Crystal  Space group  Method  Result
CdZn3O4  #160  MACE-MPA-0 (machine-learned potential)  Hill-averaged shear modulus GH 32.21 GPa; Hill-averaged Young's modulus 88.24 GPa; elastic tensor component C11 165.9 GPa; elastic tensor component C12 83.52 GPa; elastic tensor component C13 79.63 GPa; elastic tensor component C33 200.9 GPa
PbSrF4  #166  PBEsol  Hill-averaged shear modulus GH 28.70 GPa; Hill-averaged Young's modulus 76.40 GPa; elastic tensor component C11 112.4 GPa; elastic tensor component C12 55.71 GPa; elastic tensor component C13 57.98 GPa
HfSnSSe3  #156  PET-OMAD-S+D3(BJ) (machine-learned potential)  Hill-averaged shear modulus GH 25.68 GPa; Hill-averaged Young's modulus 64.17 GPa; elastic tensor component C11 117.4 GPa; elastic tensor component C12 30.19 GPa; elastic tensor component C13 19.34 GPa; elastic tensor component C33 48.94 GPa
Nb4Ni3P8  P-4m2  SevenNet-l3i5 (machine-learned potential)  Hill-averaged shear modulus GH 52.31 GPa; Hill-averaged Young's modulus 145.6 GPa; elastic tensor component C11 323.0 GPa; elastic tensor component C12 189.5 GPa; elastic tensor component C13 180.7 GPa; elastic tensor component C33 281.2 GPa
B2 RhAl  Pm-3m  MACE-MPA-0 (machine-learned potential)  Hill-averaged shear modulus GH 103.8 GPa; Hill-averaged Young's modulus 266.2 GPa; elastic tensor component C11 318.8 GPa; elastic tensor component C12 146.2 GPa; elastic tensor component C44 117.4 GPa; νH 0.282
ZrNb4AlN6  #156  PET-OMat-S (machine-learned potential)  Hill-averaged shear modulus GH 112.7 GPa; Hill-averaged Young's modulus 295.9 GPa; elastic tensor component C11 381.1 GPa; elastic tensor component C12 171.8 GPa; elastic tensor component C13 219.1 GPa; elastic tensor component C33 397.0 GPa
Al4Se3S  #156  PET-MAD-S 1.6+D3(BJ) (machine-learned potential)  Hill-averaged shear modulus GH 18.35 GPa; Hill-averaged Young's modulus 46.01 GPa; elastic tensor component C11 104.5 GPa; elastic tensor component C12 28.63 GPa; elastic tensor component C13 8.85 GPa; elastic tensor component C33 31.73 GPa
Cu2IrAg  #12  SevenNet-l3i5 (machine-learned potential)  Hill-averaged shear modulus GH 49.82 GPa; Hill-averaged Young's modulus 135.2 GPa; νH 0.357; vL (polycrystal) 4.236 km/s; vt (polycrystal) 2.000 km/s; ΘD (elastic) 276.4 K